First-principles data

Calculations on trisilylamine adsorbed on hydroxylated bixbyite Y2O3(111), with 3.1 bridging OH per nm² (coverage 0.52 per nm², intact) with r²SCAN+rVV10 (remark: not checked against measurements) yield an E_slab+ads − E_slab − E_ads,free of -1.97 eV.
With ωB97M-V//ωB97X-D3(BJ), we obtain for the gas-phase dissociative ionization e⁻ + GeH2(NCMe) → GeH(NCMe) + H⁺ + 2 e⁻ (NCMe: acetonitrile) (remark: not checked against measurements) a thermodynamic threshold (T = 0 K) of 16.38 eV.
With LC-ωPBE-D3(BJ)/SMD//B3LYP-D4, we obtain for the aqueous cleavage of the P-O bond of PO(OH)2-OSi(OH)3 (a cluster model of phosphosilicate glass) by water (helped by H3PO4) (extra explicit waters: 3, etchant: 1 M, mechanism: associative) (remark: this method missed its lab check) a Gibbs free energy barrier at 25 °C (largest rise from the reactants or any preceding minimum) of 102.0 kJ mol⁻¹ and a per-bond log10 TST rate (rate in s⁻¹) for 1 M etchant at T = 25 °C of -5.1.
Calculations on an ordered monolayer of the thiol C2H6S (R-SH → RS* + ½ H2, R = ethyl) on adsorbate-free Cu(111) surface (5.21 molecules/nm², 2 per cell) with rev-vdW-DF2 (remark: this kind of calculation missed its lab check; without the metal adatoms that real thiolates bind; such changes were mostly too negative) yield a work function shift relative to the uncoated surface of -1.44 eV.